Calculations on Y3AsS2(100) (Immm) (d_slab = 7.9 Å) with DFT-HSE06 yield a N(E) within ~0.2 eV of EF of 0.368 states/eV per atom.